DFT results

crystal, case, theory, remark, E_act vs. separately adsorbed reactants [eV]
reaction Mo(N(CH3)2)4* + O* → Mo(CH3NCH2)(N(CH3)2)3* + OH* on Mo(110) precovered with 9.1 O per nm², 1.75 nm² cell, optB88-vdW//rev-vdW-DF2, the same calculation in rev-vdW-DF2 missed its lab check on clean surfaces' barriers, 1.23